Calculated properties

Calculations on HfCrN2 [P-6m2, hexagonal] with PET-OMat-S (machine-learned potential) yield a volume of 9.9 Å³ per atom.
Calculations on Cr4MnFeB4 [P4/m, tetragonal] (on the lattice of Mo4MnFeB4) with DFT-LDA yield a magnetic moment of 0.46 μB per atom.
With rigid-ion Morse (force field), we obtain for MgZn6O7 [Cm, monoclinic] (remark: without LO-TO splitting) a highest zone-center phonon of 673 cm⁻¹.
Calculations on Na5LiSe6 [P-62m, hexagonal] with GGA-PBEsol yield a lattice constant a of 7.841 Å, a lattice constant c of 5.479 Å, a density of 3.391 g/cm³, a mean distance to the nearest neighbour of 2.704 Å, a shortest distance from Se to its first shell of neighbours of 2.464 Å and a longest distance from Se to its first shell of neighbours of 3.070 Å.
Calculations on LiAgH2 [Pmn21] with GGA-PBE yield a hole mass (harmonic mean over directions) of 0.394 m_e.
With GGA-PBEsol, we obtain for Ru2CuAl6 [C2/m] a volume of 13.8 Å³ per atom.
Calculations on GeBi2Sb2Te7 [P-3m1, trigonal] with rev-vdW-DF2 yield a formation energy of -0.16 eV per atom.
Calculations on InAl5 [P2/m] (-1.2% uniaxial strain along [001]) with GGA-PBE yield a longest distance from In to its first shell of neighbours of 3.041 Å and a mean transverse strain of 0.227 %.
Calculations on SnPbGe2 [P-4m2, tetragonal] (-1.5% biaxial strain in the (110) plane) with GGA-PBEsol yield a volume of 29.5 Å³ per atom.
Calculations on double perovskite LiLa2RuO6 (-2.25% biaxial strain in the (010) plane, other dimensions held) with HSE06@PBE yield a magnetic moment of 0.30 μB per atom.
With SevenNet-0 (machine-learned potential), we obtain for La2MnAlO6 [P4/mmm, tetragonal] a volume of 11.7 Å³ per atom.
With DFT-LDA, we obtain for Lu2GaScSe6 [P-6m2, hexagonal] a calculated band gap of 0.00 eV.